Calculations on AgInHfTe3 (No. 63) with r²SCAN+rVV10 yield a calculated minimum vertical band gap in the presence of SOC of 0.14 eV. With r²SCAN+rVV10, we obtain for BiInBr6 (C2) a calculated minimum vertical band gap in the presence of SOC of 2.71 eV. With r²SCAN+rVV10, we obtain for RbCaBiBr6 (No. 149) a calculated minimum vertical band gap in the presence of SOC of 2.75 eV. Calculations on Li2HfTiIr2Ge2 (No. 115) with r2SCAN meta-GGA yield a calculated minimum vertical band gap in the presence of SOC of 1.75 eV. With r²SCAN+rVV10, we obtain for Tl2LaAcS4 (No. 10) a calculated minimum vertical band gap in the presence of SOC of 2.42 eV. With r²SCAN+rVV10, we obtain for lead(II) thiocyanate (No. 15) a calculated minimum vertical band gap in the presence of SOC of 2.54 eV. Calculations on Cs3Pb2MgF9 (P-3m1) with r2SCAN meta-GGA yield a calculated minimum vertical band gap in the presence of SOC of 4.03 eV. Calculations on sodium hexafluoroplatinate (No. 136) with r2SCAN meta-GGA yield a calculated minimum vertical band gap in the presence of SOC of 3.03 eV. With r2SCAN meta-GGA, we obtain for Ra3Sc4O9 (R-3m) a calculated minimum vertical band gap in the presence of SOC of 4.07 eV. With r²SCAN+rVV10, we obtain for K2HgTiS4 (I-4) a calculated minimum vertical band gap in the presence of SOC of 1.40 eV. Calculations on K3Tl3SnO8 (R-3m) with r2SCAN meta-GGA yield a calculated minimum vertical band gap in the presence of SOC of 1.56 eV. Calculations on KHg5Cl11 (No. 12) with r²SCAN+rVV10 yield a calculated minimum vertical band gap in the presence of SOC of 3.26 eV. Calculations on CsAgTe3 (C2/c) with r²SCAN+rVV10 yield a calculated minimum vertical band gap in the presence of SOC of 0.82 eV. Calculations on Li5BiSi2O8 (No. 5) with r2SCAN meta-GGA yield a calculated minimum vertical band gap in the presence of SOC of 2.78 eV. With r²SCAN+rVV10, we obtain for KTlGa2Cl8 (No. 148) a calculated minimum vertical band gap in the presence of SOC of 5.18 eV. Calculations on Rb3(B12H12)I (No. 166) with r2SCAN meta-GGA yield a calculated minimum vertical band gap in the presence of SOC of 4.98 eV. Calculations on BaGa2I6 (No. 146) with r²SCAN+rVV10 yield a calculated minimum vertical band gap in the presence of SOC of 2.90 eV. With r²SCAN+rVV10, we obtain for Rb4Au2ICl (P2/m) a calculated minimum vertical band gap in the presence of SOC of 2.96 eV. Calculations on RbLiTeS3 (No. 63) with r²SCAN+rVV10 yield a calculated minimum vertical band gap in the presence of SOC of 0.36 eV. Calculations on Na3PbIn3I8 (No. 166) with r²SCAN+rVV10 yield a calculated minimum vertical band gap in the presence of SOC of 2.03 eV. Calculations on RbKTeF6 (No. 143) with r2SCAN meta-GGA yield a calculated minimum vertical band gap in the presence of SOC of 5.20 eV. With r2SCAN meta-GGA, we obtain for CdReO4Br (No. 12) a calculated minimum vertical band gap in the presence of SOC of 2.83 eV. Calculations on Sr3GeTe4 (No. 31) with r²SCAN+rVV10 yield a calculated minimum vertical band gap in the presence of SOC of 1.97 eV. Calculations on Ba2CaTe3 (No. 70) with r²SCAN+rVV10 yield a calculated minimum vertical band gap in the presence of SOC of 1.56 eV.